Compound  Symmetry  Case  Theory  Quadrupole coupling eQVzz/h of ⁶⁷Zn [MHz]  Net spin on the atom (in its Voronoi cell) [electrons]
wurtzite ZnO  P63mc  Pb on Zn's site, charge +1, spin 1/2, about C3v symmetry, nucleus: Zn with 4 O at 1.95 to 2.01 Å, 3.31 Å from the atom with the most spin, mean of 3 alike  PBEsol on HSE06 geometries  12.1  0.003